First-principles data

A C atom (in C2H4O; bonded to 3 H and C) of reacted MeCHO (inserted into a surface Si-Si bond) on Si(100)-(2×1) with one OH and one H coadsorbed on each dimer in a non-alternating arrangement along the row (adsorbate coverage of 0.85 per nm²) was studied in HSE06 ΔSCF on r2SCAN+rVV10 geometries (remark: other products may be lower), where its C 1s binding energy (referenced to the vacuum level of the adsorbate-free surface, calibrated to one measured line) equals 289.37 eV.
Within HSE06 on r2SCAN geometries, an O atom (bonded to 4 In; 3.34 Å from the defect) at interstitial H (charge -1; as H on metal; nearest metals In at 1.8 Å, In at 2.1 Å, In at 2.8 Å, In at 2.8 Å and In at 2.8 Å) in amorphous In-Ga-Zn oxide (In:Ga:Zn = 10:1:1) (remark: such values missed their lab check; a learned potential made the glass; usually not the lowest form at this charge) is found to have a ¹⁷O QCC (C_Q) of 1.01 MHz.
HfCp2Cl2 adsorbed on bare Ru(0001) (undissociated, 0.99 molecules/nm²) was studied in r2SCAN+rVV10 (remark: at best metastable, as a reacted form is lower in r2SCAN+rVV10), where its largest adsorption-induced change in C-H bond length equals 0.055 Å.
A Zn atom (neighbours O at 1.94, 2.02, 2.03, 2.15 and 2.31 Å; nearest metal In at 2.94 Å; 2.32 Å from the defect) at interstitial H (charge +1; as a hydroxyl; nearest metals Zn at 2.3 Å, In at 2.4 Å, Ga at 2.5 Å, Zn at 2.7 Å and In at 3.0 Å) in amorphous oxide with a metal composition of In:Ga:Zn = 4:2:3 was studied in LAK on r2SCAN geometries (remark: such values missed their lab check; a learned potential made the glass; includes a lasting rearrangement of the glass; the sign means little, as η is near 1), where its C_Q (e²qQ/h) of ⁶⁷Zn equals 18.7 MHz and its η (EFG) equals 0.97.